Calculated properties

[r2SCAN on HSE06 geometries] m-HfO2, S–Zr complex (SO–ZrHf), charge +1, spin 1/2, on the O site with 3 Hf at a mean 2.08 Å, about C1 symmetry, nucleus: O with 1 Zr at 2.06 Å and 2 Hf at 2.10 to 2.15 Å, 3.0 Å from the atom with the most spin (remark: this charge is never the stable one): ¹⁷O nuclear quadrupole coupling e²Qq/h = 1.53 MHz, net unpaired spin inside the atomic Voronoi polyhedron = 0.027 electrons